Calculated properties

r²SCAN+rVV10 gives a top Zr atom (originally bonded to already come out onto the surface, 6.4 Å from its site, and has 6 F) carrying 1 H (the surface has 1 F fewer) on fluorinated m-ZrO2(-111), F areal density 18.0 × 10¹⁴ cm⁻² (on a reconstructed surface, cell area 1.33 nm²) (remark: includes a rearrangement of the surface; the surface has many rebuilt forms, and lower ones may exist; the surface is metastable, as it has a lower form) a Bader charge of the Zr atom of 2.74 e, an outward displacement of the Zr atom of -2.73 Å, a length of the Zr atom's shortest bond to the surface of 2.02 Å and a number of the Zr atom's remaining bonds to the surface of 6.
r²SCAN+rVV10 gives a top Zr atom (originally bonded to 6 F) carrying 3 HCOO (the surface has 3 F fewer) on β-ZrF4 (100) facet (cell area 1.54 nm²) a Bader charge of the Zr atom of 2.89 e, a total Bader charge of the ligands of -1.96 e, an outward displacement of the Zr atom of 0.06 Å, a length of the Zr atom's shortest bond to the surface of 2.08 Å and a number of the Zr atom's remaining bonds to the surface of 5.
r²SCAN+rVV10 predicts that a top Zr atom (originally bonded to 6 F) carrying 4 Cl (the surface has 4 F fewer) on β-ZrF4(-111) (1.80 nm² cell) (remark: a state may be metastable) has a Bader charge of the Zr atom of 2.66 e, a total Bader charge of the ligands of -2.45 e, an outward displacement of the Zr atom of 0.24 Å, a length of the Zr atom's shortest bond to the surface of 2.05 Å and a number of the Zr atom's remaining bonds to the surface of 3.
r2SCAN meta-GGA gives Zr on In's site in ZnInGaO4 in R3m a Bader charge of the Zr atom (defect charge +1) of 2.70 e.